Calculated properties

Cu1 Pd2 Se4 in Fd-3m was studied in DFT (r2SCAN), where its nearest-neighbour bond length d(Cu–Se) equals 2.41 Å and its nearest-neighbour bond length d(Pd–Se) equals 2.54 Å.

Within r²SCAN+U, F1 Fe1 O3 Se1 in P21/c is found to have an average Bader volume per Fe atom of 7.6 Å³, an average Bader volume per Se atom of 14.2 Å³, an average Bader volume per O atom of 14.2 Å³ and an average Bader volume per F atom of 13.1 Å³.